DFT results

Calculations on an ordered monolayer of the amine C6H7N (R-NH2 → RNH2*, R = phenyl) on adsorbate-free Pt(111) surface (3.75 molecules/nm², 1 per cell) with rev-vdW-DF2 (remark: this kind of calculation missed its lab check) yield a monolayer thickness (from the uncoated surface's top atom to the molecules', not counting H) of 5.1 Å.
With rev-vdW-DF2, we obtain for an ordered monolayer of the alcohol C8H18O (R-OH → RO* + H*, R = octyl, H* on a surface anion) on pristine RuO₂(110) (5.1 molecules/nm², 2 per cell) (remark: this kind of calculation missed its lab check; r2SCAN+rVV10's magnetism here may be an artefact; protons moved, so the layer isn't quite the equation's product; without spin, though the layer may be magnetic) a monolayer thickness (from the uncoated surface's top atom to the molecules', not counting H) of 10.0 Å.
Calculations on an ordered monolayer of the phosphonic acid C8H19O3P (R-PO(OH)2 → RPO3H* + ½ H2, R = octyl) on bare Al(111) (3.63 molecules per nm², 1 per cell) with rev-vdW-DF2 (remark: this kind of calculation missed its lab check) yield a monolayer thickness (from the uncoated surface's top atom to the molecules', not counting H) of 9.5 Å.
Calculations on an ordered monolayer of the carboxylic acid C12H22O2 (R-COOH → RCOO* + H*, R = undec-10-enyl, H* on a surface anion) on clean rutile TiO₂(110) (2.61 molecules/nm², 1 per cell) with rev-vdW-DF2 (remark: this kind of calculation missed its lab check; sensitive to the slab's thickness) yield a monolayer thickness (from the uncoated surface's top atom to the molecules', not counting H) of 8.0 Å.
With rev-vdW-DF2, we obtain for an ordered monolayer of the thiol C6HF5S (R-SH → RS* + H*, R = pentafluorophenyl, H* on a surface anion) on pristine GaN(101̄0) (2.43 molecules/nm², 2 per cell) (remark: this kind of calculation missed its lab check) a monolayer thickness (from the uncoated surface's top atom to the molecules', not counting H) of 5.1 Å.
With rev-vdW-DF2, we obtain for an ordered monolayer of the amine C8H19N (R-NH2 → RNH2*, R = octyl) on clean wz-ZnO(101̄0) surface (3.98 molecules/nm², 2 per cell) (remark: this kind of calculation missed its lab check) a monolayer thickness (from the uncoated surface's top atom to the molecules', not counting H) of 8.5 Å.
Calculations on an ordered monolayer of the carboxylic acid C7H5F9O2 (R-COOH → RCOO* + ½ H2, R = 1H,1H,2H,2H-perfluorohexyl) on bare TiN(100) (2.8 molecules per nm², 1 per cell) with rev-vdW-DF2 (remark: this kind of calculation missed its lab check) yield a monolayer thickness (from the uncoated surface's top atom to the molecules', not counting H) of 9.2 Å.
Calculations on an ordered monolayer of the alcohol C8H18O (R-OH → RO* + ½ H2, R = octyl) on bare Ni(111) (4.81 molecules per nm², 1 per cell) with rev-vdW-DF2 (remark: this kind of calculation missed its lab check) yield a monolayer thickness (from the uncoated surface's top atom to the molecules', not counting H) of 10.1 Å.
Calculations on an ordered monolayer of the carboxylic acid C5H10O2 (R-COOH → RCOO* + H*, R = butyl, H* on a surface anion) on pristine AlN(101̄0) (2.59 molecules/nm², 2 per cell) with rev-vdW-DF2 (remark: this kind of calculation missed its lab check) yield a monolayer thickness (from the uncoated surface's top atom to the molecules', not counting H) of 4.8 Å.
With rev-vdW-DF2, we obtain for an ordered monolayer of the thiol C10H5F17S (R-SH → RS* + ½ H2, R = 1H,1H,2H,2H-perfluorodecyl) on adsorbate-free Re(0001) surface (2.54 molecules/nm², 1 per cell) (remark: this kind of calculation missed its lab check) a monolayer thickness (from the uncoated surface's top atom to the molecules', not counting H) of 11.5 Å.
Calculations on an ordered monolayer of the alcohol C10H5F17O (R-OH → RO* + ½ H2, R = 1H,1H,2H,2H-perfluorodecyl) on adsorbate-free Co(0001) surface (3.17 molecules/nm², 1 per cell) with rev-vdW-DF2 (remark: this kind of calculation missed its lab check) yield a monolayer thickness (from the uncoated surface's top atom to the molecules', not counting H) of 12.1 Å.
With rev-vdW-DF2, we obtain for an ordered monolayer of the carboxylic acid C12H24O3 (R-COOH → RCOO* + ½ H2, R = 11-hydroxyundecyl) on pristine NiAl(110) (3.46 molecules/nm², 2 per cell) (remark: this kind of calculation missed its lab check) a monolayer thickness (from the uncoated surface's top atom to the molecules', not counting H) of 12.1 Å.